First-principles data

r²SCAN gives Ge₂HfSc₂ [#127] a number of electrons in occupied 4p states per Ge atom of 3.2 and a germanium 4p band centre (filled states only, Fermi level at zero) of -2.58 eV.